Task: estimate the r²SCAN result for tetragonal Y₂ScH₆ (I4/mmm).
Answer: total magnetic moment per atom 0.00 Bohr magnetons per atom

Measurements on Sr(N3)2 (Fddd) find a density of 2.73 g/cm³.
Q: What does r²SCAN give for monoclinic Sr(N₃)₂ (P2₁/m)?
A: The D_calc is 2.85 g/cc and the cohesion energy is 4.58 eV/atom.

Task: estimate the r²SCAN result for monoclinic Rb₂InGaH₄ (C2/m).
Answer: total magnetic moment per atom 0.00 Bohr magnetons per atom

Q: What does a test of r²SCAN+U's magnetic order (no splitting calculated) give for monoclinic MnAlCl₅ (C2/c)?
A: The mean altermagnetic spin-splitting energy calculated with the HSE06 hybrid functional is 0.000 eV.

Q: What does r²SCAN give for rhombohedral Ba₂BiNbO₆ (R3̄)?
A: The D_calc is 7.08 g/cc, the energy above the lowest-energy combination of other phases is 22 meV/atom and the cohesion energy is 5.68 eV/atom.

Task: estimate the r²SCAN result for orthorhombic LiCa₂Ga (Pmma).
Answer: total magnetic moment per atom 0.00 Bohr magnetons per atom

Task: estimate the r²SCAN+U result for MnCrF6 (C2/c).
Answer: D_calc 2.72 g/cc and energy above the lowest-energy combination of other phases 45 meV/atom

Q: What does GGA-PBE give for AcGe2 (P6/mmm)?
A: The cell volume per atom is 26.7 Å^3/atom.

Task: estimate the GGA-PBEsol result for orthorhombic TcCoNi (Pnma).
Answer: total magnetic moment per atom 0.00 Bohr magnetons per atom

Q: What does vdW-DF3-opt2 give for rhombohedral Pb₃CdCl₈ (R3̄m)?
A: The total magnetic moment per atom is 0.00 Bohr magnetons per atom.

Q: What does HSE give for Ba5Nb4O15 (P-3m1)?
A: The total magnetic moment per atom is 0.00 Bohr magnetons per atom.

Task: estimate the r²SCAN+D4 result for orthorhombic BiCuS₂ (Pnma).
Answer: total magnetic moment per atom 0.00 Bohr magnetons per atom

Q: What does r²SCAN give for Hf2Rh2BiAs (P-4m2)?
A: The D_calc is 11.70 g/cc and the cohesion energy is 5.66 eV/atom.

Task: estimate the r²SCAN result for hexagonal ScNi₅ (P6/mmm).
Answer: formation energy from the elements -0.26 eV/atom

Task: estimate the GGA-PBE result for tetragonal BaLa₂CuO₅ (P4/mbm).
Answer: theoretical band-gap energy 0.85 eV

Task: estimate the r²SCAN result for trigonal Zr₃Cd₂B₄ (P3̄m1).
Answer: cell volume per atom 14.2 Å^3/atom